Computed values

Pb3Hg3SeTe2S3 (Cm, monoclinic); PBEsol (remark: doubtful); hole mass (harmonic mean over directions) 0.666 m_e
Mo2S3Te (C2/m, monoclinic), 2D sheet, layer count 2; HSE12s (remark: doubtful); hole mass (harmonic mean over directions) 2.623 m_e
PdP2S6 (C2, monoclinic), 2D sheet, layer count 3; rVV10; hole mass (harmonic mean over directions) 0.752 m_e
MgBe2Te3 (Cc); mBEEF; hole mass (harmonic mean over directions) 0.365 m_e
CaY2Se4 (Imma); r²SCAN; hole mass (harmonic mean over directions) 0.695 m_e
LiCu3Cl4 (I-42m, tetragonal); PBEsol+U; hole mass (harmonic mean over directions) 1.194 m_e
SrCaAuP (Cm, monoclinic); MN15-L (remark: doubtful); hole mass (harmonic mean over directions) 1.812 m_e
CsRbAgAuSSe (P1, triclinic); r²SCAN (remark: doubtful: two programs disagree under PBEsol); hole mass (harmonic mean over directions) 0.534 m_e
SnGeSi5C (I-4, tetragonal); TASK; hole mass (harmonic mean over directions) 0.331 m_e
strontium orthogermanate (Fddd, orthorhombic); r²SCAN (remark: doubtful); hole mass (harmonic mean over directions) 1.872 m_e
SnGeSe2S2 (P1, triclinic); GLLB-SC; hole mass (harmonic mean over directions) 0.619 m_e
Cd2SiGeO6 (R3, rhombohedral); PBEsol (remark: doubtful); hole mass (harmonic mean over directions) 2.164 m_e
TiSi2C3 (P3m1, trigonal); r²SCAN (remark: doubtful); hole mass (harmonic mean over directions) 0.712 m_e
GeBi2Se4 (R-3m, rhombohedral); TASK; hole mass (harmonic mean over directions) 0.281 m_e
Lu8O8H3F5 (R3m, rhombohedral); r²SCAN+rVV10; hole mass (harmonic mean over directions) 1.699 m_e; energy of mixing from LuOF and LuOH in the R-3m structure 11.27 meV/atom
Na2MoCl2F4 (C2/m, monoclinic); r²SCAN (remark: doubtful); hole mass (harmonic mean over directions) 4.393 m_e
calcium nitride fluoride (Fd-3m, cubic); HSE06 (remark: doubtful); hole mass (harmonic mean over directions) 2.688 m_e
ZrTeS4 (P2/m, monoclinic), 2D sheet, layer count 3; r²SCAN+rVV10 (remark: doubtful); hole mass (harmonic mean over directions) 0.178 m_e
KYSiSe3S (P2_1, monoclinic); r²SCAN (remark: doubtful); hole mass (harmonic mean over directions) 0.870 m_e
Sn2BO3Cl (P321, trigonal); HSE06; hole mass (harmonic mean over directions) 0.972 m_e
GaAl4As2Sb3 (I-4m2, tetragonal); LDA; hole mass (harmonic mean over directions) 0.158 m_e
Al2SeS2 (Cc, monoclinic); PBEsol (remark: doubtful: it relaxed to a cell whose proportions differ from the given one's by over 8%); hole mass (harmonic mean over directions) 1.111 m_e; energy of mixing from Al2S3 and Al2Se3 in the Imm2 structure 4.762 meV/atom
Sn3SiO8 (P-4m2); PBEsol+D3(BJ) (remark: doubtful); hole mass (harmonic mean over directions) 2.910 m_e
MgPbP2 (I-42d, tetragonal); PBEsol; hole mass (harmonic mean over directions) 0.157 m_e; shear modulus (Hill average) 21.98 GPa; Young's modulus (Hill average) 57.96 GPa; elastic constant C11 70.12 GPa; elastic constant C12 44.26 GPa; elastic constant C13 44.37 GPa